Computed values

r2SCAN gives rhombohedral Pd8LaSr3 (space group R3m) an elastic constant (C11) of 144 GPa, an elastic constant (C12) of 73.9 GPa, an elastic constant (C13) of 67.7 GPa, an elastic constant (C33) of 150 GPa, an elastic constant (C44) of 27.5 GPa and an elastic constant (C14) of -8.6 GPa.
r2SCAN gives orthorhombic InAgCa3 (space group Cmcm) an elastic constant (C44) of 23.2 GPa, an elastic constant (C55) of 10.7 GPa and an elastic constant (C66) of 24.5 GPa.
r2SCAN+rVV10 predicts that orthorhombic In4CaSe7 (space group Pmn2_1) has an elastic constant (C11) of 40.1 GPa, an elastic constant (C12) of 14.5 GPa, an elastic constant (C13) of 9.0 GPa, an elastic constant (C22) of 42.8 GPa, an elastic constant (C23) of 3.5 GPa and an elastic constant (C33) of 35.3 GPa.
r2SCAN gives triclinic WLuO4Cl (space group P-1) an elastic constant (C24) of -2.6 GPa, an elastic constant (C25) of 5.2 GPa, an elastic constant (C26) of -15.4 GPa, an elastic constant (C34) of -4.0 GPa, an elastic constant (C35) of 6.2 GPa and an elastic constant (C36) of 14.0 GPa.